Task: estimate the r²SCAN+rVV10//rev-vdW-DF2 result for the reaction MoO2(acac)2(g) + 2 O2(g) → Mo(s) + 10 CO(g) + 7 H2(g) (acac: acetylacetonate) (remark: this method missed its lab check, putting depositions too far uphill).
Answer: reaction energy (electronic) 9.00 eV, Gibbs free energy of reaction at 200 °C and 1 bar partial pressure of each gas -2.54 eV, Gibbs free energy of reaction at 300 °C and 1 bar partial pressure of each gas -4.53 eV and Gibbs free energy of reaction at 400 °C and 1 bar partial pressure of each gas -6.53 eV

Q: What does LC-ωPBE-D3(BJ)/SMD//B3LYP-D4 give for the aqueous cleavage of the Si-O bond of Si(NHSiH3)2(OH)-OSiH3 (a cluster model of silicon oxynitride) by H3PO4 (3 further explicit waters, etchant at 1 mol/L, associative path) (remark: this method missed its lab check)?
A: The ΔG(INT3, adduct) vs. separated reactants at 25 °C is 11.9 kJ/mol, the ΔG(TS4) vs. separated reactants (2 H transfers, 25 °C) is 19.9 kJ/mol, the relative Gibbs energy of intermediate 4 (adduct, 25 °C, separated reactants taken as zero) is 0.4 kJ/mol, the Gibbs energy of the fifth transition state relative to the separated reactants (Si-O breaks and H transfer, 25 °C) is 55.5 kJ/mol and the product-complex free energy at 25 °C, referenced to the free reactants is 23.1 kJ/mol.

Task: estimate the r²SCAN-D4//ωB97X-D3(BJ) result for the gas-phase abstraction Co(tmeda)Cl2 + H → Co(tmeda)Cl + HCl (tmeda: tetramethylethylenediamine) (remark: the same calculation in ωB97M-V missed its lab check on activation energies; the saddle lies below the separated products).
Answer: 298 K activation enthalpy for the triplet channel measured from the separated-reactant asymptote -79.7 kJ/mol

Task: estimate the HSE06 on r²SCAN+rVV10 geometries result for GaN:Sc (8.33 cat%), layered hexagonal structure with the layers fixed flat (on a wurtzite-phase (0001) template at -2% epitaxial strain, single quasirandom Ga₄₄Sc₄N₄₈ supercell) (remark: this method missed its lab check).
Answer: computed band gap (counting any defect levels) 3.36 eV

Q: What does r2SCAN give for a Ga atom (neighbours O at 1.82, 1.85, 1.86 and 1.86 Å; nearest metal Zn at 2.81 Å; 2.31 Å from the defect) at interstitial H (charge 0; as H on metal; nearest metals Zn at 1.7 Å, Ga at 2.3 Å, Ga at 2.6 Å, Ga at 2.9 Å and Ga at 3.0 Å) in amorphous oxide with a metal composition of In:Ga:Zn = 1:2:1 (remark: a learned potential made the glass; this form is never the stable one in HSE06)?
A: The s-orbital spin population in the atom's PAW sphere is -0.003 electrons, the atomic p spin population (PAW sphere) is -0.006 electrons and the on-site d spin population (PAW sphere) is 0.002 electrons.

Q: What does r²SCAN+rVV10 give for the reaction SiH2(g) → SiH2* (addition to dangling bonds; the Si atom bridges the two sites) at the two atoms of one dimer (bare Ge and bare Ge) on otherwise Cl-saturated Ge(001)(2×1) (cell cross-section 2.56 nm² parallel to the surface)?
A: The shorter of the two new Si-Ge bond distances in the product is 2.36 Å and the R_Si–Ge (product, longer of two bonds formed) is 2.37 Å.

Task: estimate the r²SCAN+rVV10 result for Al-doped rutile TiO₂ with 2 Al replacing Ti and 1 O vacancy per 8 formula units ((101) epilayer, +2% biaxial strain, most stable atomic arrangement identified, sp. gr. P1) (remark: not checked against measurements).
Answer: O contribution to the valence band maximum 0.97, fractional contribution of titanium to the conduction band edge 0.89 and fractional contribution of oxygen to the conduction band edge 0.09

Task: estimate the LAK on r²SCAN geometries result for an O atom (bonded to 2 In, 1 Ga and 1 Zn; 3.39 Å from the defect) (the lower in coupling of 2 such) at an O vacancy (charge 0; the missing O was bonded to 1 In, 1 Ga and 2 Zn; nearest metals In at 1.7 Å, Zn at 1.9 Å, Zn at 2.1 Å, Ga at 2.6 Å and In at 3.3 Å) in InGaZnO₄ (amorphous) (remark: such values missed their lab check; a learned potential made the glass).
Answer: C_Q (e²qQ/h) of ¹⁷O -2.64 MHz

Q: What does RPBE give for F at the coincidence interface of Rh(111) with N-terminated wurtzite AlN(000-1) (one solute atom per 0.75 nm², matched at 4:3 surface cells, rotated by 30°, AlN strained by -0.1% and -0.1%) (remark: not checked against measurements; an idealized interface, with no sites tried inside the AlN)?
A: The E_seg at the most favorable segregation site, relative to a substitutional site in bulk Rh (negative if bound) is -1.64 eV.

Q: What does ωB97X-D3(BJ) give for gaseous Zn(dmae)⁻ (singlet, rearranged, anion of: (2-dimethylaminoethoxo)zinc)?
A: The Hirshfeld charge on Zn is -0.35 e.

Q: What does ωB97M-V//PBE0-D3(BJ) give for the gas-phase reaction Al(N(CH3)2)2(EtCp) → Al(N(CH3)2)2 + EtCp (remark: not checked against measurements)?
A: The 298 K enthalpy of reaction is 332.4 kJ/mol.

Task: estimate the rev-vdW-DF2 result for atomic C adsorbate on the RuAl(100) surface with Al termination (remark: this method missed its lab check).
Answer: reaction energy of formation from gaseous CH₄ and gaseous H₂ 2.53 eV